Calculated properties

When the gas-phase abstraction Pt(CH3)3Cp + NH2 → Pt(CH2)(CH3)2Cp + NH3 is calculated with ωB97X-D3(BJ), the charge on Pt in the first product from Hirshfeld population analysis is 0.50 e, the newly formed N–H bond distance in product 2 is 1.01 Å, the N–H Mayer bond order in the second product (new bond) is 1.00 and the Hirshfeld charge at the N center of the second product is -0.33 e.